Computed values

Compound	Space group	System	Functional	Remark	Net spin moment of the cell [μB]	Largest spin moment on one atom [μB]
CdBiS<sub>2</sub>Cl	C2/m	chlorine-site tellurium, 1 in 6	r2SCAN	-	1	0.561
Sb<sub>2</sub>SnSe<sub>5</sub>	P1	neutral antimony vacancy (site 1 of 2), 32-atom cell	mBEEF	-	0.999	0.327
RbNaCuP	P21/m	neutral Cu vacancy, 32-atom cell	PBEsol	doubtful	0.495	0.048
MgCoCuO<sub>4</sub>	Imma	neutral oxygen vacancy (3-fold site), 28-atom cell	r2SCAN+rVV10	-	9.917	1.661
monoclinic Cu<sub>2</sub>SnS<sub>3</sub>	-	sulfur-site iodine (site 3 of 3), 1 in 18	PBE0	doubtful	0.500	0.108
CsCdN<sub>3</sub>O<sub>6</sub>	R3	nitrogen-site sulfur, 16.7% S	LDA	-	1	0.251
Bi<sub>2</sub>OS<sub>2</sub>	P4/nmm	sulfur-site carbon (4-fold site), 25% C	optB88-vdW	doubtful: the moment doesn't fit the electron count, so bands are partly filled on this k-mesh	1.387	0.522
Te<sub>4</sub>O<sub>9</sub>	R-3	tellurium-site bismuth (6-fold site), 1 in 8	r2SCAN+D3(BJ)	-	0.999	0.072
CaTeO<sub>4</sub>	Pbcn	calcium-site copper, 1 in 8	PBEsol	-	1	0.609
Al<sub>2</sub>CO	P-4m2	carbon-site nitrogen, 1 in 8	r2SCAN+D3(BJ)-ATM	doubtful	0.333	0.004
beta-B<sub>3</sub>Si	-	silicon-site vanadium (site 1 of 2), 1 in 8	r2SCAN+rVV10	-	1	0.784
CaCoC<sub>2</sub>O<sub>6</sub>	R-3	neutral carbon vacancy, 40-atom cell	r2SCAN	doubtful: the moment doesn't fit the electron count, so bands are partly filled on this k-mesh	14.23	2.739
CN	Pnnm	carbon-site gallium, 1 in 32	GAM	-	0.926	0.163
hexagonal ZnTiO<sub>3</sub>	-	zinc-site bismuth, 1 in 8	AM05	-	0.999	0.217
Ga<sub>7</sub>AlAs<sub>7</sub>Sb	R3m	neutral antimony-on-gallium antisite defect (site 3 of 7), 48-atom cell	PBEsol	doubtful	0.247	0.029
chalcopyrite AgGaS2	I-42d	Pt substituting for Ag, 1 in 8	LDA	doubtful: the moment doesn't fit the electron count, so bands are partly filled on this k-mesh	0.782	0.353